Computed values

We ran a collision-limit estimate on PBE0-D3(BJ) on the gas-phase reaction WCl5(NHMe2) → WCl5 + HNMe2 (remark: not checked against measurements; spin-orbit coupling is treated only roughly) and found that its log10 of an upper bound on the high-pressure rate constant in s⁻¹ (200 °C) is 5.0, its log10 of an upper bound on the high-pressure rate constant in s⁻¹ (300 °C) is 7.3 and its log10 of an upper bound on the high-pressure rate constant in s⁻¹ (400 °C) is 8.9.
When the gas-phase reaction ZnMe2(NH2Me) → ZnMe2 + MeNH2 is calculated with a collision-limit estimate on CCSD(T)//PBE0-D3(BJ) (remark: not checked against measurements), the log10 of an upper bound on the high-pressure rate constant in s⁻¹ (200 °C) is 12.7.
We ran a collision-limit estimate on r2SCAN-D4//PBE0-D3(BJ) on the gas-phase reaction ZrF3Cl → ZrF3 + Cl (remark: not checked against measurements) and found that its log10 of an upper bound on the high-pressure rate constant in s⁻¹ (200 °C) is -38.2, its log10 of an upper bound on the high-pressure rate constant in s⁻¹ (300 °C) is -28.7 and its log10 of an upper bound on the high-pressure rate constant in s⁻¹ (400 °C) is -22.0.
We ran a collision-limit estimate on ωB97M(2)//PBE0-D3(BJ) on the gas-phase reaction Co(acac)(CO)2 → Co(acac)(CO) + CO (acac: acetylacetonato) (remark: not checked against measurements; a ground state's spin is unsure) and found that its log10 of an upper bound on the high-pressure rate constant in s⁻¹ (200 °C) is 5.7, its log10 of an upper bound on the high-pressure rate constant in s⁻¹ (300 °C) is 7.7 and its log10 of an upper bound on the high-pressure rate constant in s⁻¹ (400 °C) is 9.1.
When the gas-phase reaction TaH3 → TaH2 + H is calculated with a collision-limit estimate on ωB97M(2)//PBE0-D3(BJ) (remark: not checked against measurements; spin-orbit coupling is treated only roughly), the log10 of an upper bound on the high-pressure rate constant in s⁻¹ (200 °C) is -18.2, the log10 of an upper bound on the high-pressure rate constant in s⁻¹ (300 °C) is -12.2 and the log10 of an upper bound on the high-pressure rate constant in s⁻¹ (400 °C) is -7.9.
We ran a collision-limit estimate on CCSD(T)//PBE0-D3(BJ) on the gas-phase reaction Zr(NEt2)(OMe)3 → Zr(OMe)3 + NEt2 (remark: not checked against measurements) and found that its log10 of an upper bound on the high-pressure rate constant in s⁻¹ (200 °C) is -19.5, its log10 of an upper bound on the high-pressure rate constant in s⁻¹ (300 °C) is -12.5 and its log10 of an upper bound on the high-pressure rate constant in s⁻¹ (400 °C) is -7.6.
We ran a collision-limit estimate on CCSD(T)//PBE0-D3(BJ) on the gas-phase reaction GaH2Et → GaHEt + H (remark: not checked against measurements) and found that its log10 of an upper bound on the high-pressure rate constant in s⁻¹ (200 °C) is -20.8, its log10 of an upper bound on the high-pressure rate constant in s⁻¹ (300 °C) is -14.3 and its log10 of an upper bound on the high-pressure rate constant in s⁻¹ (400 °C) is -9.6.
When the gas-phase reaction Sc(OAc)3 → Sc(OAc)2 + OAc is calculated with a collision-limit estimate on r2SCAN-D4//PBE0-D3(BJ) (remark: not checked against measurements), the log10 of an upper bound on the high-pressure rate constant in s⁻¹ (200 °C) is -37.9, the log10 of an upper bound on the high-pressure rate constant in s⁻¹ (300 °C) is -27.7 and the log10 of an upper bound on the high-pressure rate constant in s⁻¹ (400 °C) is -20.6.
We ran a collision-limit estimate on PBE0-D3(BJ) on the gas-phase reaction LaCl2(NMe2) → LaCl2 + NMe2 (remark: not checked against measurements) and found that its log10 of an upper bound on the high-pressure rate constant in s⁻¹ (200 °C) is -20.4, its log10 of an upper bound on the high-pressure rate constant in s⁻¹ (300 °C) is -13.5 and its log10 of an upper bound on the high-pressure rate constant in s⁻¹ (400 °C) is -8.7.
We ran a collision-limit estimate on ωB97M(2)//PBE0-D3(BJ) on the gas-phase reaction CuCl(py) → CuCl + pyridine (py: pyridine) (remark: not checked against measurements) and found that its log10 of an upper bound on the high-pressure rate constant in s⁻¹ (200 °C) is -5.2, its log10 of an upper bound on the high-pressure rate constant in s⁻¹ (300 °C) is -1.2 and its log10 of an upper bound on the high-pressure rate constant in s⁻¹ (400 °C) is 1.6.
We ran a collision-limit estimate on r2SCAN-D4//PBE0-D3(BJ) on the gas-phase reaction Ga(NiPr2)3 → Ga(NiPr2)2 + NiPr2 (remark: not checked against measurements) and found that its log10 of an upper bound on the high-pressure rate constant in s⁻¹ (200 °C) is -5.6, its log10 of an upper bound on the high-pressure rate constant in s⁻¹ (300 °C) is -0.9 and its log10 of an upper bound on the high-pressure rate constant in s⁻¹ (400 °C) is 2.5.
When the gas-phase reaction Ir(iPr-amd)(CO)2 → Ir(CO)2 + iPr-amd (iPr-amd: N,N'-diisopropylacetamidinato) is calculated with a collision-limit estimate on CCSD(T)//PBE0-D3(BJ) (remark: not checked against measurements; spin-orbit coupling is treated only roughly), the log10 of an upper bound on the high-pressure rate constant in s⁻¹ (200 °C) is -29.1, the log10 of an upper bound on the high-pressure rate constant in s⁻¹ (300 °C) is -20.6 and the log10 of an upper bound on the high-pressure rate constant in s⁻¹ (400 °C) is -14.6.